| Crystal | System | Functional | Remark | Result |
|---|---|---|---|---|
| AlCl3 on F-terminated wurtzite ZnO(10-10), 11.9 F per nm² | coverage 0.75 per nm², intact | ωB97M-V//r²SCAN+rVV10 | not checked against measurements; the surface is metastable, as it has a lower form; at best metastable, as a reacted form is lower in r2SCAN+rVV10; a bond of the surface opens | E$_{ads}$ (vs. ½ Al$_2$Cl$_6$) -1.61 eV |
| AlMe2Cl adsorbed on α-cristobalite SiO2(101) with 4.9 OCH3 per nm² | 0.61 intact molecules per nm² | HSE06-D3//r²SCAN+rVV10 | not checked against measurements; distant slab atoms move, so it may depend on the cell's size; at best metastable, as a reacted form is lower in r2SCAN+rVV10 | E$_{ads}$ (vs. ½ [AlMe2Cl]2) -0.49 eV |